Simulation summary

Q: What does HSE06 give for a neutral gallium-on-scandium antisite defect in ordered Sc0.25In0.25Ga0.5N (C2/m) (relative to the pure elements, supercell of 32 atoms) (remark: doubtful: it includes the strain energy of another functional's geometry)?
A: The formation enthalpy is 4.05 eV.

Q: What does HSE06 give for a neutral vacant iridium site in In2 Ir1 Mg4 Pd1 (P-6m2) (relative to the pure elements, supercell of 32 atoms) (remark: doubtful: it includes the strain energy of another functional's geometry)?
A: The formation enthalpy is 1.87 eV.

Q: What does HSE06 give for a neutral In-on-Se antisite in In4Sb3Se (I-42m) (32-atom cell, from the pure elements) (remark: doubtful: it includes the strain energy of another functional's geometry)?
A: The formation enthalpy is 0.10 eV.

Q: What does optPBE-vdW give for a neutral oxygen self-interstitial in Ni2 O7 Y2 (Fd-3m) (relative to the pure elements, supercell of 44 atoms) (remark: doubtful: it includes the strain energy of another functional's geometry)?
A: The formation enthalpy is 2.22 eV.

Q: What does MACE-MPA-0 (machine-learned potential) give for a neutral bromine-on-iodine antisite defect in ordered MnClBr0.5I0.5 (Cm) (relative to the pure elements, supercell of 24 atoms) (remark: doubtful: it includes the strain energy of another functional's geometry)?
A: The formation enthalpy is -0.80 eV.

Task: estimate the PBEsol result for a neutral silver-on-indium antisite defect (5-fold site) in Ag1 Ba2 In3 Sn4 (P-4m2) (relative to the pure elements, supercell of 30 atoms) (remark: doubtful).
Answer: formation enthalpy -0.46 eV

Q: What does AM05 give for a neutral vacant zinc site in Al2 Ca1 Zn4 (I4/mmm) (relative to the pure elements, supercell of 28 atoms) (remark: doubtful: it includes the strain energy of another functional's geometry)?
A: The formation enthalpy is 0.32 eV.

Q: What does r2SCAN give for a neutral vacant indium site (site 2 of 2) in ordered In0.75Al0.25As0.5Sb0.5 (Fmm2) (relative to the pure elements, supercell of 32 atoms)?
A: The formation enthalpy is 3.01 eV.

Task: estimate the r2SCAN result for a neutral S vacancy (site 2 of 7) in TaW3S7Se (Cm) (24-atom cell, from the pure elements) (remark: doubtful: it includes the strain energy of another functional's geometry).
Answer: formation enthalpy 3.55 eV

Q: What does r2SCAN give for a neutral magnesium-on-rhodium antisite defect (site 1 of 2) in Mg1 Ni1 Rh2 (I-4m2) (relative to the pure elements, supercell of 32 atoms)?
A: The formation enthalpy is -0.27 eV.

Task: estimate the r2SCAN+SOC result for a neutral interstitial helium atom in Bi2 La1 Sn1 (P4/mmm) (relative to the pure elements, supercell of 32 atoms).
Answer: formation enthalpy 1.31 eV

Q: What does PET-OMat-S (machine-learned potential) give for a neutral vacant silicon site (next to 2 Ir and 6 Ru) in Ir1 Ru7 Si8 (Fmmm) (relative to the pure elements, supercell of 32 atoms)?
A: The formation enthalpy is 0.01 eV.